Calculated properties

K₂AuIBr₄ (C2/m, no. 12) by HSE06 => mean distance from I to its nearest neighbour 3.467 Å, mean distance from Br to its nearest neighbour 2.470 Å
K₂AuI₅ (C2/m, no. 12) by HSE06 => mean distance from I to its nearest neighbour 2.827 Å